[DFT (r2SCAN)] Mn₂AuN (space group R3̄m, no. 166), neutral nitrogen vacancy (V_N), 28-atom supercell: mean outward shift of the defect site's first shell of neighbours = 0.033 Å, largest shift of a host atom = 0.037 Å
[optB88-vdW] TaWReS6 (space group Cm), sheet, 3 layers: calculated band gap = 0.67 eV
[PET-MAD-S 1.6 (machine-learned potential)] Ga₂Al₅PAs₆ (space group Cm, no. 8), neutral phosphorus-on-gallium antisite (P_Ga) (next to 3 As and 1 P), relative to the pure elements, supercell of 28 atoms: formation energy = 2.55 eV
[hybrid DFT (HSE06)] Ba₄La₃YTe₈ (space group R3̄m, no. 166), substitutional calcium on the barium site (Ca_Ba) (site 1 of 2), 1 out of 8: density of states within about 0.4 eV of the Fermi level = 0.414 states/eV per atom
[SCAN+rVV10] RbKZn2P2 (space group P-3m1): calculated smallest direct gap = 1.143 eV
[MACE-MPA-0 (machine-learned potential)] ordered ScTa₀.₅Nb₀.₅Ge(001) surface (space group P4̄m2, no. 115), 7.4 Å thick layer: surface energy = 1.09 J/m2
[DFT (r2SCAN)] WIr₃(111) surface (space group Pm3̄m, no. 221), 4.5 Å thick layer: surface energy = 2.48 J/m2
[DFT (r2SCAN)] MgZn₂Se₂Te (space group P2₁, no. 4), neutral hydrogen interstitial (Hᵢ), 24-atom supercell (remark: doubtful: the moment doesn't fit the electron count, so bands are partly filled on this k-mesh): net spin moment of the cell = 0.556 μB, largest spin moment on one atom = 0.103 μB
[SCAN+rVV10] ZnIn4P4S (space group R3m): mean electron effective mass = 0.09 m_e
[HISS] PuOF(100) surface (space group P4/nmm, no. 129), 5.9 Å thick layer (remark: doubtful: it includes the strain energy of another functional's geometry): surface energy = 0.80 J/m2
[DFT (r2SCAN)] ZrTiPd(100) surface (space group I4mm, no. 107), 7.9 Å thick layer: density of states within about 0.2 eV of the Fermi level = 0.889 states/eV per atom
[DFT (r2SCAN)] ordered Mg₀.₂Zn₀.₈S₀.₈Te₀.₂ (space group R3m, no. 160): formation energy = -0.99 eV/atom